Simulation summary

Pb2ScOsO6 (R3, no. 146) by r²SCAN -> formation energy -1.85 eV per atom
Hf6O12(O2) (P-1, no. 2) by r2SCAN+rVV10 -> formation energy -3.40 eV per atom
LaMoO3 (Pnma, no. 62) by HSE -> formation energy -2.67 eV per atom
Mn2Ir5AlB2 (P4/mbm, no. 127) by r²SCAN -> formation energy -0.57 eV per atom
Ta4V12Cr3MnB16 (I4/m, no. 87) by r²SCAN -> formation energy -0.71 eV per atom
InSbO3 (R-3, no. 148) by r2SCAN+rVV10 -> formation energy -1.62 eV per atom
ScIn2N3 (Pnma, no. 62), no spin by r²SCAN -> formation energy -0.52 eV per atom
CuNi4O5 (C2/m, no. 12) by r2SCAN+U -> formation energy -1.10 eV per atom